Calculated properties

When an O atom (bonded to 2 In and 1 Ga; 2.86 Å from the defect) at an O vacancy holding two H (charge +2; as one H on metal and a hydroxyl; the missing O was bonded to 2 Ga and 1 Zn; nearest metals Ga at 1.9 Å, Ga at 1.9 Å, Zn at 2.6 Å, In at 3.6 Å and Ga at 3.8 Å) in amorphous InGaZnO4 of low density (5.24 g/cm³) is calculated with LAK on r²SCAN geometries (remark: such values missed their lab check; a learned potential made the glass), the ¹⁷O quadrupolar coupling constant C_Q is 3.97 MHz.